Calculated properties

At the r2SCAN ΔSCF on r2SCAN+rVV10 geometries level, an F atom (bonded to Al of the surface) of reacted WF6 (split into F5W (on Al and O) and F (on Al)) on bare amorphous Al2O3 substrate (adsorbed at a surface density of 0.90 × 10¹⁴ per cm²) (remark: its lab check passed, but had no case like this; one small patch, and a learned potential made the glass; other products may be lower) shows a F 1s core-level binding energy (CLBE, from the surface's pre-adsorption vacuum level, aligned to one measured peak) of 690.54 eV.

At the ωB97X-D3(BJ) level, the transition state of the gas-phase reaction Hf(CH3O)(MeCp)2(CH3) + cyclo[OSiH2OSiH2] → Hf(OSiH2OSiH2(cyclo[C(CH3)CHCHCHCH]))(CH3O)(MeCp)(CH3) (singlet path; second reactant: a molecular model of a siloxane ring of two Si; surface modeled: silica) shows a Si···C separation in the nascent bond of 2.10 Å and a Mayer's bond order for the nascent silicon-carbon bond of 0.61.

According to HSE06 on r2SCAN geometries, a metal with a share of the trapped electrons at an O vacancy holding one H (charge -1; with two electrons trapped on metals) in a-InGaZnO (In:Ga:Zn = 3:1:2) (remark: such values missed their lab check, which had only other elements; a learned potential made the glass; most sites may ionize in a larger cell; some sites aren't minima in HSE06; some sites include a lasting rearrangement of the glass; most sites are probably less stable than at charge +1) has a mean magnitude of the nuclear quadrupole coupling constant C_Q of ¹¹⁵In over the 4 sites bonded to 4 O and 1 H of 282 MHz and an average absolute ¹¹⁵In quadrupole coupling constant C_Q for the 7 sites where In is bonded to 5 O of 255 MHz.

According to harmonic transition-state theory on RPBE//rev-vdW-DF2, N2O* → N2* + O* on ethylbenzene-precovered Ru(0001) (1.3 molecules/nm²) (1.59 nm² cell, PhEt: ethylbenzene) has a base-10 logarithm of the forward reaction rate constant in s⁻¹ at 200 °C of 9.8, a base-10 logarithm of the forward reaction rate constant in s⁻¹ at 300 °C of 10.4, a base-10 logarithm of the forward reaction rate constant in s⁻¹ at 400 °C of 10.8, a log10 of the reverse rate constant in s⁻¹ at 300 °C, per site at unit coverages of -15.4 and a decadic logarithm of the reactive sticking coefficient at 300 °C in the absence of blocking by the layer of -3.2.

At the r2SCAN+rVV10//rev-vdW-DF2 level, SiH3 adsorbed on Si-terminated TaSi2(10-12) precovered with 7.9 Br per nm² (1.53 nm² cell) (remark: the same calculation in rev-vdW-DF2 missed its lab check on clean surfaces; the surface itself rearranges; an adsorbed state may be short-lived; the layer has a lower arrangement that the search missed; may include a further rebuilding of the surface) shows a formation energy with SiH4(g) and H2(g) as reference states of 0.65 eV and a ΔΔE_ads vs. clean surface (positive = weaker binding) of 1.62 eV.

At the r2SCAN+rVV10 level, one adsorbed Hf atom on an W(110) substrate shows a d_min(adatom–W) at the lowest-energy adsorption site of 2.64 Å, a perpendicular height over the clean surface's highest atom, in the most favorable site of 2.07 Å, an atoms-in-molecules (AIM) charge at the lowest-energy site of 0.79 e and an abs(μ_spin) on the adatom (Hirshfeld, lowest site) of 0.48 μB.

At the HSE06-D3(BJ)//r2SCAN+rVV10 level, the etch step (*O)SiF3 + HF(g) + NH3(g) → *OH + NH3(g) + SiF4(g) (HF breaking the last Si-O back bond, with NH3 as the proton's relay; once the site has reacted with 1 HF) on amorphous SiO2 with 4.1 OH per nm² (at a site where one Si atom starts bonded to F at 1.56, F at 1.57, F at 1.57, O at 1.59 Å, 1.45 nm² cell) (remark: r2SCAN+rVV10 missed its lab check on barriers; a barrierless path may exist; a higher saddle may lie on the way; one patch of a glass that a learned potential made; one site of one small amorphous model; the product is barely a minimum; the saddle covers only a later part of the step; the saddle covers only part of the step; the surface is metastable, as it has a lower form) shows an E_a,rev (from the adsorbed products) of 0.03 eV.

According to rev-vdW-DF2, SiHI2/Ti5Si3(0001) with mixed Si/Ti termination (remark: the program warned about an electronic state; some starts fell apart, so it may be short-lived) has a minimum adsorbate–surface I–Ti distance of 2.97 Å, a minimum adsorbate–surface Si–Ti distance of 2.48 Å, a minimum adsorbate–surface H–Ti distance of 2.10 Å, an I–Si bond length in the adsorbate of 2.57 Å and a Si–H bond length in the adsorbate of 1.57 Å.